At the HSE06 level, TaNb3B4O16 (P-4m2) shows a ΔEf of -2.70 eV/atom.
According to r2SCAN, NiSc4N3 (P4mm) has a ΔEf of -1.70 eV/atom.
According to PBEsol, Sn7Sb2Te2 (R-3m) has a ΔEf of -0.09 eV/atom.
At the r2SCAN+U level, Li₅Cu₃Ti₄O₁₂ (C2/m) shows a ΔEf of -2.53 eV/atom.
At the r2SCAN level, Ti₄O₅N₂ (P1̄) shows a ΔEf of -2.75 eV/atom.
At the r2SCAN level, Sr₃AlO₄Cl (P4/ncc) (ISPIN = 1) shows a ΔEf of -2.98 eV/atom.
At the r2SCAN+rVV10 level, Cs(OF₂)(PF₆) (P1̄) shows a ΔEf of -2.24 eV/atom.
At the r2SCAN level, YGaAlN₃ (Cc) shows a ΔEf of -1.31 eV/atom.